r²SCAN+rVV10 gives CrNa₂Te₄Ti (#10) a net magnetic moment of 0.50 μB per atom.

rev-vdW-DF2 gives AlBIn₂N₄ (#82) (+1% uniaxial strain along [110]) a calculated band gap of 1.42 eV.

HSE06 gives BaCoCu₂O₄ (#123) (remark: doubtful: the cells may be in different spin or electronic states, so their differences needn't come from the stated change) a calculated band gap of 0.00 eV.

mBEEF gives Zn2HfO4 (C2/m) (+0.5% biaxial strain in the (010) plane) a calculated band gap of 3.55 eV.